PBEsol predicts that orthorhombic Au₃AgPd₄Ti₄ (Imm2) has a ρ of 11.65 g/cm3, a mean nearest-neighbour distance of 2.694 Å, an a-axis lattice constant of 4.708 Å, a b of 9.416 Å, a lattice parameter c of 8.459 Å and a ⟨d_NN⟩ (Ti site, 12-fold coordination) of 2.846 Å.
r²SCAN gives hexagonal La₂MgN (P6₃/mmc) a ρ of 4.961 g/cm3, a mean nearest-neighbour distance of 2.821 Å, an a-axis lattice constant of 3.652 Å, a lattice parameter c of 18.32 Å and a ⟨d_NN⟩ (La site, 3-fold coordination) of 2.544 Å.